Simulation summary

- CuAuSn [#216]: GAM electronic DOS in a window of about ±0.2 eV centered on the Fermi energy 0.402 states/eV per atom, mean Fermi velocity ⟨vF⟩ 10.22 10⁵ m/s, direction-averaged Drude plasma frequency 7.091 eV, product of resistivity and electron mean free path, averaged over directions 10.20 10⁻¹⁶ Ω m²